## bare buckled-dimer Si(100), p(2×2) cell, following bromine adsorption to 13.5 × 10¹⁴ cm⁻², cell area 1.18 nm²
HSE06//r²SCAN+rVV10 results
remark: a rebuilt layer, which a real surface needn't reach; r2SCAN+rVV10 missed its lab check on level shifts
energy of the slab's highest occupied electronic state, with the vacuum level at zero: -6.47 eV
LUMO level of the slab relative to vacuum: -4.50 eV

## amorphous SiO2 with a surface OH density of 4.1 nm⁻², etch step (*O)2Si(OH)2 + H2O(g) + H2O(g) → (*O)Si(OH)3 + *OH + H2O(g) (H2O breaking the Si-O back bond, with a second H2O as the proton's relay; once the site has reacted with 1 H2O), at the silicon atom originally bound to oxygen at 1.61, 1.63, 1.63 and 1.63 Å, with the 1.63 Å bond being cleaved, 1.45 nm² slab model
r²SCAN+rVV10 results
remark: one patch of a glass that a learned potential made; one site of one small amorphous model; the surface is metastable, as it has a lower form
E_HOMO of the reacted slab (E_vac = 0, any gas product removed): -8.38 eV
E_LUMO − E_vac of the slab (after the step, any gaseous product desorbed): -1.94 eV
outward surface dipole change per cell from before to after the step, with any gas-phase product removed: -0.17 e Å

## bare β-Si3N4(0001) slab, etch step *Si + *NH2 + HCl(g) → *Si-Cl + NH3(g) (HCl turning NH2 into NH3; once the site has reacted with 2 HCl), in-plane cell area of 1.50 nm²
r²SCAN+rVV10 results
remark: the surface is metastable, as it has a lower form
E_HOMO − E_vac of the slab before reaction: -6.05 eV
energy of the lowest unoccupied state of the initial slab, referenced to vacuum: -3.46 eV
outward dipole moment of the cell at the TS relative to the unreacted surface: 0.25 e Å
TS Hirshfeld charge (reacting N atom): -0.28 e